Simulation summary

1. CsGeSe$_{3}$ (P$\bar{1}$): PET-MAD-S 1.6+D3(BJ) (machine-learned potential) Voigt–Reuss–Hill shear modulus 6.74 GPa, Hill Young's modulus E$_{H}$ 17.72 GPa, polycrystalline Poisson's ratio ν (Hill average) 0.315, polycrystalline longitudinal elastic wave velocity v$_{l}$ 2.355 km s⁻¹, shear sound speed (polycrystalline) 1.223 km s⁻¹, elastic-constant Debye temperature T$_{D}$ 127.5 K
2. Rb$_{2}$AuCuSe$_{2}$ (C2/m): rev-vdW-DF2 Voigt–Reuss–Hill shear modulus 5.52 GPa, Hill Young's modulus E$_{H}$ 14.96 GPa, polycrystalline Poisson's ratio ν (Hill average) 0.354, polycrystalline longitudinal elastic wave velocity v$_{l}$ 2.275 km s⁻¹, shear sound speed (polycrystalline) 1.081 km s⁻¹
3. MoRu7 (Fmm2): PET-MAD-S 1.6 (machine-learned potential) Voigt–Reuss–Hill shear modulus 129.2 GPa, Hill Young's modulus E$_{H}$ 330.4 GPa, polycrystalline Poisson's ratio ν (Hill average) 0.279, polycrystalline longitudinal elastic wave velocity v$_{l}$ 5.895 km s⁻¹, shear sound speed (polycrystalline) 3.265 km s⁻¹, elastic-constant Debye temperature T$_{D}$ 451.9 K
4. Ti$_{2}$N$_{2}$O (Cmc2$_{1}$): PBEsol Voigt–Reuss–Hill shear modulus 28.01 GPa, Hill Young's modulus E$_{H}$ 77.07 GPa, polycrystalline Poisson's ratio ν (Hill average) 0.376, polycrystalline longitudinal elastic wave velocity v$_{l}$ 7.020 km s⁻¹, shear sound speed (polycrystalline) 3.130 km s⁻¹
5. In$_{3}$As$_{2}$Sb (P31m): PBEsol Voigt–Reuss–Hill shear modulus 23.12 GPa, Hill Young's modulus E$_{H}$ 60.15 GPa, stiffness matrix element C11 83.11 GPa, stiffness matrix element C12 38.06 GPa, stiffness matrix element C13 27.86 GPa, stiffness matrix element C33 99.38 GPa
6. K$_{2}$CaMgP$_{2}$ (P$\bar{4}$m2): PBEsol Voigt–Reuss–Hill shear modulus 16.92 GPa, Hill Young's modulus E$_{H}$ 42.66 GPa, stiffness matrix element C11 61.52 GPa, stiffness matrix element C12 11.65 GPa, stiffness matrix element C13 18.41 GPa
7. Ag2ScAlO4 (P-3m1), 1 + 1 superlattice: PBEsol Voigt–Reuss–Hill shear modulus 46.83 GPa, Hill Young's modulus E$_{H}$ 127.2 GPa, frequency of the highest optical mode at Γ in the computed cell 708.9 cm⁻¹, polycrystalline Poisson's ratio ν (Hill average) 0.358
8. Y$_{6}$AlGaC$_{2}$ (Fm$\bar{3}$m): PBEsol Voigt–Reuss–Hill shear modulus 66.37 GPa, Hill Young's modulus E$_{H}$ 157.4 GPa, stiffness matrix element C11 183.2 GPa, stiffness matrix element C12 33.55 GPa, stiffness matrix element C44 61.26 GPa, frequency of the highest optical mode at Γ in the computed cell 504.8 cm⁻¹